HSE06 gives a pair made of oxygen substituting for carbon and oxygen substituting for carbon (O_C–O_C) in 4H-carborundum (4H polytype, charge -1, spin 1/2, on the hexagonal site of C and the hexagonal site of C, about C1 symmetry, nucleus: C with 4 Si at 1.87 to 1.94 Å, 1.94 Å from the atom with the most spin) an isotropic ¹³C hyperfine coupling constant of 36.8 MHz, a dipolar ¹³C hyperfine coupling constant T (A∥ = a_iso + 2T) of 5.13 MHz, a ∫(ρ↑ − ρ↓) dV over the atom's Voronoi cell of 0.056 electrons, a s-projected spin magnetization within the atom's PAW sphere of 0.006 electrons and a PAW-sphere p spin population of the atom of 0.026 electrons.